amorphous InGaZnO4 with 6.9 OH per nm², Cl atom (in Cl2Zr; bonded to Zr, and to Ga of the surface) of the adsorbed product of the step O-H* + O-ZrCl3* → (O)2ZrCl2* + HCl (earlier: ZrCl4 binds at O-H and loses Cl as HCl), coverage 0.86 per nm²
functional: r2SCAN ΔSCF on r2SCAN+rVV10 geometries
remark: its lab check passed, but had no case like this; one small patch, and a learned potential made the glass; the surface is metastable, as it has a lower form; the product may have lower forms
BE(Cl 2p3/2) relative to E_vac of the surface prior to adsorption (single-line experimental calibration): 203.35 eV

clean TiN(100) surface, Cl atom (bonded to Ti of the surface) of the adsorbed product of the step WCl5 → WCl4* + Cl*, adsorbed at an areal density of 0.86/nm²
functional: r2SCAN ΔSCF on r2SCAN+rVV10 geometries
remark: its lab check passed, but had no case like this; may be in another magnetic state; the product may have lower forms
Cl 2p3/2 binding energy (referenced to the Fermi level, calibrated to one measured line): 197.85 eV

bare cubic TaN(100), distorted, Cl atom (bonded to Si, and to Ta of the surface; Cl-Si 2.28 Å, Cl-surface Ta 2.62 Å; one of 2 alike) of intact adsorbed Si2Cl6, coverage 0.65 per nm²
functional: r2SCAN ΔSCF on r2SCAN+rVV10 geometries
remark: its lab check passed, but had no case like this; the thin slab distorts; the surface is metastable, as it has a lower form; partly dissociated, with a bond stretched by over 18%; the slab is probably too thin, so it may be 0.4 eV off
Cl 2p3/2 binding energy (referenced to the Fermi level, calibrated to one measured line): 199.96 eV

hydroxylated m-HfO2(-111) with 2.3 terminal OH, 2.3 bridging OH and 2.3 H2O per nm², Cl atom (bonded to Hf of the surface; accepting an H bond from O; Cl-surface Hf 2.60 Å) of reacted Si2Cl6 (split into Cl4Si2 (on O) and 2 × Cl (on Hf)), adsorbed at an areal density of 0.76/nm²
functional: PBEsol ΔSCF on r2SCAN+rVV10 geometries
remark: its lab check passed, but had no case like this; other products may be lower
BE(Cl 2p3/2) relative to E_vac of the surface prior to adsorption (single-line experimental calibration): 203.23 eV

Si(100)-(2×1), with one Cl on each dimer atom, surface Cl atom (bonded to Al of the adsorbate; 2.5 Å above the adsorbate-free surface's top heavy atom) beside reacted AlMeCl2 (split into AlCl3 (with Cl from the slab, with no bond to the surface) and CH3 (on Si)), coverage 0.85 per nm²
functional: PBEsol ΔSCF on r2SCAN+rVV10 geometries
remark: its lab check passed, but had no case like this; other products may be lower
BE(Cl 2p3/2) relative to E_vac of the surface prior to adsorption (single-line experimental calibration): 204.82 eV

bare bixbyite In2O3(111), Cl atom (bonded to Hf; one of 3 alike) of intact adsorbed HfCl4, coverage 0.56 per nm²
functional: r2SCAN ΔSCF on r2SCAN+rVV10 geometries
remark: its lab check passed, but had no case like this; partly dissociated, with a bond stretched by over 18%; at best metastable, as a reacted form is lower
BE(Cl 2p3/2) relative to E_vac of the surface prior to adsorption (single-line experimental calibration): 203.81 eV

chlorinated α-Al2O3(0001), with 5.1 terminal Cl and 5.1 bridging OH per nm², surface Cl atom (bonded to Al, and to Zr of the adsorbate; 0.1 Å below the adsorbate-free surface's top heavy atom) beside the adsorbed product of the step O-H* + Zr(NMe2)4 → O-Zr(NMe2)3* + HNMe2, coverage 0.73 per nm²
functional: PBEsol ΔSCF on r2SCAN+rVV10 geometries
remark: its lab check passed, but had no case like this; the product may have lower forms
BE(Cl 2p3/2) relative to E_vac of the surface prior to adsorption (single-line experimental calibration): 206.69 eV

bare Si0.5Ge0.5(100) slab with surface dimers buckled in a p(2 × 2) pattern, Cl atom (bonded to Si, and to Si of the surface) of intact adsorbed SiMe3Cl, adsorbed at an areal density of 0.82/nm²
functional: r2SCAN ΔSCF on r2SCAN+rVV10 geometries
remark: its lab check passed, but had no case like this; one random arrangement of the alloy; at best metastable, as a reacted form is lower
BE(Cl 2p3/2) relative to E_vac of the surface prior to adsorption (single-line experimental calibration): 205.22 eV

(0001)-oriented β-Si3N4 with surface concentrations of 6.0 × 10¹⁴ NH2/cm² and 6.0 × 10¹⁴ NH/cm², Cl atom (in a molecule with no bond to the surface; bonded to Cl) of intact adsorbed Cl2, adsorbed at an areal density of 0.67/nm²
functional: PBEsol ΔSCF on r2SCAN+rVV10 geometries
remark: its lab check passed, but had no case like this; less sure, as electrons probably drifted into a level that the hole pulls down; a charge-transfer final state, so the main line may lie higher
BE(Cl 2p3/2) relative to E_vac of the surface prior to adsorption (single-line experimental calibration): 202.33 eV

adsorbate-free wurtzite-type ZnO(10-10), Cl atom (in Cl3Si; bonded to Si; one of 2 alike) of the adsorbed product of the step SiCl3* → SiCl2* + Cl* (earlier: Si2Cl6 dissociates at its bond to SiCl3; SiCl3 = trichlorosilyl), adsorbed at an areal density of 0.75/nm²
functional: HSE06 ΔSCF on r2SCAN+rVV10 geometries
remark: its lab check passed, but had no case like this; the product may have lower forms
BE(Cl 2p3/2) relative to E_vac of the surface prior to adsorption (single-line experimental calibration): 204.29 eV

Cl-covered α-cristobalite SiO2(101) (Cl coverage = 4.9 nm⁻²), surface Cl atom (bonded to O of the adsorbate; 0.6 Å above the adsorbate-free surface's top heavy atom) beside reacted O3 (turned into ClO3 (with Cl from the slab, on Si)), adsorbed at an areal density of 0.61/nm²
functional: r2SCAN ΔSCF on r2SCAN+rVV10 geometries
remark: its lab check passed, but had no case like this; other products may be lower; less sure, as electrons probably drifted into a level that the hole pulls down
BE(Cl 2p3/2) relative to E_vac of the surface prior to adsorption (single-line experimental calibration): 205.73 eV